| crystal | space group | system | functional | remark | result |
|---|---|---|---|---|---|
| YSc2In2N5 | C2/m | neutral N vacancy (next to 3 In, 1 Sc and 2 Y), 30-atom cell | hybrid DFT (HSE06) | doubtful | net magnetic moment of the simulation cell (spin only) 1 μB |
| ordered In0.75Ga0.25N | Pm | - | DFT (PBE) | - | length of lattice vector a 5.647 Å; b lattice parameter 3.477 Å; lattice constant c 6.053 Å; mass density 6.569 g cm⁻³; mean nearest-neighbour (NN) spacing 2.073 Å; mean bond length at the Ga site for 4-fold coordination 2.017 Å |
| AlGa2N3 | Imm2 | - | DFT (PBEsol) | - | formation energy -0.91 eV atom⁻¹ |
| ordered Zr0.5Ti0.5S2 | P2_1/m | (010) surface, 5.5 Å thick | PET-OMAD-S (machine-learned potential) | - | surface energy γ 0.87 J m-2 |
| N2SiZn | R3m | neutral N interstitial, 28 atoms/cell | DFT (PBE) | - | largest host-atom relaxation distance 0.759 Å |
| SbNbTe4 | P2/m | Sn substituting for Nb, 1 in 4 | DFT (PBEsol) | - | density of states N(E) averaged over approximately EF ± 0.4 eV 0.515 states/eV per atom |
| Al2InO6Sc | R3 | - | hybrid DFT (HSE06) | doubtful: it includes the strain energy of another functional's geometry | formation energy referenced to the R3 phases of ScAl3O6 and ScIn3O6 53.21 meV per atom |
| Ti3Cr2N5 | R-3m | C substituting for N (next to 6 Ti), 6.67% C | DFT (r2SCAN) | not the ground state | density of states N(E) averaged over approximately EF ± 0.4 eV 0.266 states/eV per atom; spin polarization near the Fermi level -14.67 %; net magnetic moment of the simulation cell (spin only) 15.37 μB; largest single-site spin moment (m_max) 2.342 μB |